| Crystal | Space group | Case | Theory | N(E) within ~0.2 eV of E_F [states/eV per atom] |
|---|---|---|---|---|
| NbTi2N3 | P-3m1 | (0001) biaxial strain, ε = +1.2% | rSCAN | 0.474 |